DFT results

SCAN0 predicts that a neutral Hf vacancy (next to 2 S and 4 Se) in HfZrS2Se2 (P2/m) (24-atom cell) has a calculated largest spacing between adjacent energy levels near the Fermi level of 2.158 eV and a calculated energy gap between occupied and unoccupied states of 2.158 eV.
PBEsol predicts that AsI₆MnTl (P312, #149) has a lowest optical phonon frequency at Γ (imaginary shown as negative) of 23.09 cm^-1.